Simulation summary

compound; space group; case; theory; density of states within about 0.4 eV of the Fermi level [states/eV per atom]
orthorhombic NiGe; #62; germanium-site aluminum, 1 in 16; r2SCAN; 0.298